Computed values

## amorphous In-Ga-Zn oxide (In:Ga:Zn = 2:1:2), O atom (bonded to 2 In and 1 Zn; 3.24 Å from the defect) at an O vacancy (charge 0; the missing O was bonded to 1 In, 1 Ga and 1 Zn; nearest metals Zn at 1.7 Å, In at 1.8 Å, Ga at 2.4 Å, Zn at 2.9 Å and In at 3.2 Å)
r2SCAN results
remark: such values missed their lab check; a learned potential made the glass
¹⁷O quadrupole coupling C_Q (eQV_zz/h): 5.64 MHz
electric field gradient asymmetry parameter: 0.84

## amorphous In-Ga-Zn-O (In:Ga:Zn = 3:1:2), O atom (of a hydroxyl; neighbours Ga at 1.94 Å (which has 5 O), In at 2.26 Å (7 O); H at 0.975 Å; 0.97 Å from the defect) at interstitial H (charge -1; as a hydroxyl; nearest metals Ga at 2.4 Å, In at 2.6 Å, Zn at 2.7 Å, In at 2.7 Å and In at 2.9 Å)
HSE06 on r2SCAN geometries results
remark: such values missed their lab check; a learned potential made the glass; metals trap two of the electrons, and in HSE06 such forms are almost never as stable as charge +1; includes a lasting rearrangement of the glass
¹⁷O quadrupole coupling C_Q (eQV_zz/h): -6.48 MHz
electric field gradient asymmetry parameter: 0.88

## amorphous InGaZnO4 of low density (4.75 g/cm³), O atom (bonded to 1 Ga and 2 Zn; 3.02 Å from the defect) at an O vacancy holding one H (charge -1; as H on metal; the missing O was bonded to 2 In and 1 Zn; nearest metals Zn at 1.8 Å, In at 2.3 Å, In at 2.3 Å, Ga at 3.2 Å and Ga at 3.7 Å)
LAK on r2SCAN geometries results
remark: such values missed their lab check; a learned potential made the glass; metals trap two of the electrons, and in HSE06 such forms are almost never as stable as charge +1
¹⁷O quadrupole coupling C_Q (eQV_zz/h): 5.25 MHz

## indium zinc oxide (amorphous, 1 In per 3 Zn), O atom (bonded to 4 Zn at 1.98 to 2.10 Å), defect-free, quenched sample 2
LAK on r2SCAN geometries results
remark: such values missed their lab check; a learned potential made the glass
¹⁷O quadrupole coupling C_Q (eQV_zz/h): 4.89 MHz

## amorphous In-Ga-Zn-O (In:Ga:Zn = 5:1:3), O atom (bonded to 4 In; 3.89 Å from the defect) at an O vacancy (charge 0; the missing O was bonded to 3 In and 1 Zn; nearest metals In at 1.7 Å, In at 1.9 Å, Zn at 2.2 Å, In at 2.7 Å and In at 3.5 Å)
HSE06 on r2SCAN geometries results
remark: such values missed their lab check; a learned potential made the glass
¹⁷O quadrupole coupling C_Q (eQV_zz/h): 1.13 MHz

## a-Ga2O3, O atom (bonded to 3 Ga at 1.84 to 1.96 Å), defect-free, quenched sample 4
LAK on r2SCAN geometries results
remark: such values missed their lab check; a learned potential made the glass
¹⁷O quadrupole coupling C_Q (eQV_zz/h): 5.43 MHz

## gallium zinc oxide (amorphous, 5 Ga per 1 Zn), O atom (bonded to 1 Ga and 3 Zn; 2.69 Å from the defect) at an O vacancy (charge +2; the missing O was bonded to 3 Ga and 1 Zn; nearest metals Ga at 2.1 Å, Ga at 2.3 Å, Ga at 2.8 Å, Zn at 2.9 Å and Ga at 3.1 Å)
HSE06 on r2SCAN geometries results
remark: such values missed their lab check; a learned potential made the glass; includes a lasting rearrangement of the glass
¹⁷O quadrupole coupling C_Q (eQV_zz/h): -2.80 MHz

## indium zinc oxide (amorphous, 1 In per 2 Zn), O atom (bonded to 1 In and 3 Zn at 1.93 to 2.22 Å), defect-free, quenched sample 1
HSE06 on r2SCAN geometries results
remark: such values missed their lab check; a learned potential made the glass
¹⁷O quadrupole coupling C_Q (eQV_zz/h): 2.13 MHz

## amorphous In-Ga-Zn oxide (In:Ga:Zn = 10:1:1), O atom (bonded to 3 In and 1 Ga; 3.70 Å from the defect) at interstitial H (charge +1; as a hydroxyl; nearest metals In at 2.5 Å, In at 2.6 Å, In at 2.8 Å, In at 2.9 Å and In at 2.9 Å)
LAK on r2SCAN geometries results
remark: such values missed their lab check; a learned potential made the glass; the structure isn't a minimum in HSE06; includes a lasting rearrangement of the glass
¹⁷O quadrupole coupling C_Q (eQV_zz/h): -3.56 MHz

## amorphous In-Ga-Zn-O (In:Ga:Zn = 2:1:1), O atom (bonded to 1 In, 1 Ga and 2 Zn at 1.87 to 2.17 Å), defect-free, quenched sample 1
HSE06 on r2SCAN geometries results
remark: such values missed their lab check; a learned potential made the glass
¹⁷O quadrupole coupling C_Q (eQV_zz/h): 3.32 MHz

## a-In2O3, O atom (bonded to 3 In at 2.06 to 2.17 Å), defect-free, quenched sample 3
r2SCAN with semicore states results
remark: such values missed their lab check; a learned potential made the glass
¹⁷O quadrupole coupling C_Q (eQV_zz/h): 2.56 MHz

## amorphous In-Ga-Zn oxide (In:Ga:Zn = 1:2:1), O atom (bonded to 2 Ga and 1 Zn; 3.31 Å from the defect) at an O vacancy (charge +2; the missing O was bonded to 1 Ga and 3 Zn; nearest metals Zn at 2.2 Å, Zn at 2.4 Å, Ga at 2.7 Å, Zn at 2.9 Å and In at 3.5 Å)
r2SCAN results
remark: such values missed their lab check; a learned potential made the glass
¹⁷O quadrupole coupling C_Q (eQV_zz/h): 4.73 MHz
electric field gradient asymmetry parameter: 0.45

## amorphous In-Ga-Zn-O (In:Ga:Zn = 1:3:6), O atom (bonded to 1 In and 3 Zn; 2.82 Å from the defect) at an O vacancy holding one H (charge -1; as H on metal; the missing O was bonded to 2 Ga and 1 Zn; nearest metals Ga at 1.8 Å, Zn at 2.0 Å, Ga at 2.4 Å, Zn at 2.5 Å and Zn at 3.1 Å)
LAK on r2SCAN geometries results
remark: such values missed their lab check; a learned potential made the glass; it may ionize in a larger cell; metals trap two of the electrons, and in HSE06 such forms are almost never as stable as charge +1
¹⁷O quadrupole coupling C_Q (eQV_zz/h): 1.95 MHz

## amorphous In-Ga-Zn-O (In:Ga:Zn = 4:1:1), O atom (bonded to 3 In and 1 Ga; to 4 In without the defect; 3.78 Å from the defect) at an O vacancy (charge +2; the missing O was bonded to 3 In and 1 Ga; nearest metals In at 2.2 Å, In at 2.3 Å, In at 2.4 Å, Ga at 2.4 Å and In at 3.1 Å)
r2SCAN results
remark: such values missed their lab check; a learned potential made the glass
¹⁷O quadrupole coupling C_Q (eQV_zz/h): -2.24 MHz
electric field gradient asymmetry parameter: 0.20

## indium zinc oxide (amorphous, 1 In per 5 Zn), O atom (bonded to 1 In and 3 Zn; 4.00 Å from the defect) at an O vacancy (charge +2; the missing O was bonded to 2 In and 2 Zn; nearest metals In at 1.8 Å, Zn at 2.2 Å, Zn at 2.5 Å, In at 2.9 Å and Zn at 3.2 Å)
r2SCAN results
remark: such values missed their lab check; a learned potential made the glass
¹⁷O quadrupole coupling C_Q (eQV_zz/h): 1.26 MHz
electric field gradient asymmetry parameter: 0.52

## amorphous In-Ga-Zn-O (In:Ga:Zn = 1:3:2), O atom (bonded to 1 Ga and 2 Zn at 1.87 to 2.04 Å), defect-free, quenched sample 7
r2SCAN results
remark: such values missed their lab check; a learned potential made the glass
¹⁷O quadrupole coupling C_Q (eQV_zz/h): 1.96 MHz
electric field gradient asymmetry parameter: 0.81

## amorphous In-Ga-Zn-O (In:Ga:Zn = 4:2:3), O atom (bonded to 2 In, 1 Ga and 1 Zn at 1.89 to 2.32 Å), defect-free, quenched sample 2
r2SCAN results
remark: such values missed their lab check; a learned potential made the glass
¹⁷O quadrupole coupling C_Q (eQV_zz/h): -3.45 MHz
electric field gradient asymmetry parameter: 0.50

## amorphous In-Ga-Zn-O (In:Ga:Zn = 2:2:1), O atom (bonded to 2 In and 1 Ga at 1.85 to 2.17 Å), defect-free, quenched sample 7
LAK on r2SCAN geometries results
remark: such values missed their lab check; a learned potential made the glass
¹⁷O quadrupole coupling C_Q (eQV_zz/h): 4.02 MHz

## amorphous In-Ga-Zn-O (In:Ga:Zn = 3:1:1), O atom (bonded to 2 In and 1 Ga; 3.46 Å from the defect) at an O vacancy (charge 0; the missing O was bonded to 3 In; nearest metals In at 1.9 Å, In at 1.9 Å, In at 2.0 Å, Ga at 3.5 Å and In at 3.8 Å)
HSE06 on r2SCAN geometries results
remark: such values missed their lab check; a learned potential made the glass
¹⁷O quadrupole coupling C_Q (eQV_zz/h): 4.18 MHz

## indium gallium oxide (amorphous, 1 In per 1 Ga), O atom (bonded to 3 In and 1 Ga; 3.03 Å from the defect) at interstitial H (charge -1; as H on metal; nearest metals In at 1.9 Å, In at 2.3 Å, In at 2.7 Å, In at 3.2 Å and Ga at 3.4 Å)
r2SCAN results
remark: such values missed their lab check; a learned potential made the glass; usually not the lowest form at this charge
¹⁷O quadrupole coupling C_Q (eQV_zz/h): 2.18 MHz
electric field gradient asymmetry parameter: 0.32

## amorphous In-Ga-Zn oxide (In:Ga:Zn = 5:1:6), O atom (bonded to 3 In; to 2 In and 2 Zn without the defect; 3.49 Å from the defect) at interstitial H (charge -1; as a hydroxyl; nearest metals Zn at 2.3 Å, Zn at 2.3 Å, Zn at 2.5 Å, In at 2.6 Å and Ga at 2.7 Å)
HSE06 on r2SCAN geometries results
remark: such values missed their lab check; a learned potential made the glass; it may ionize in a larger cell; metals trap two of the electrons, and in HSE06 such forms are almost never as stable as charge +1; includes a lasting rearrangement of the glass
¹⁷O quadrupole coupling C_Q (eQV_zz/h): 4.21 MHz

## amorphous In-Ga-Zn-O (In:Ga:Zn = 1:1:2), O atom (bonded to 2 In and 2 Zn at 1.91 to 2.27 Å), defect-free, quenched sample 2
HSE06 on r2SCAN geometries results
remark: such values missed their lab check; a learned potential made the glass
¹⁷O quadrupole coupling C_Q (eQV_zz/h): 2.28 MHz

## gallium zinc oxide (amorphous, 2 Ga per 1 Zn), O atom (bonded to 2 Ga and 1 Zn; 2.75 Å from the defect) (the higher in coupling of 2 such) at interstitial H (charge -1; as H on metal; nearest metals Ga at 1.6 Å, Zn at 1.8 Å, Ga at 2.9 Å, Ga at 3.2 Å and Zn at 3.2 Å)
HSE06 on r2SCAN geometries results
remark: such values missed their lab check; a learned potential made the glass; usually not the lowest form at this charge; includes a lasting rearrangement of the glass
¹⁷O quadrupole coupling C_Q (eQV_zz/h): 5.73 MHz

## gallium zinc oxide (amorphous, 1 Ga per 5 Zn), O atom (bonded to 4 Zn; 3.54 Å from the defect) at an O vacancy holding two H (charge +2; as one H on metal and a hydroxyl; the missing O was bonded to 2 Ga and 1 Zn; nearest metals Ga at 1.4 Å, Zn at 1.9 Å, Ga at 2.3 Å, Zn at 3.6 Å and Zn at 3.6 Å)
r2SCAN results
remark: such values missed their lab check; a learned potential made the glass; includes a lasting rearrangement of the glass; the sign means little, as η is near 1
¹⁷O quadrupole coupling C_Q (eQV_zz/h): 2.31 MHz
electric field gradient asymmetry parameter: 0.97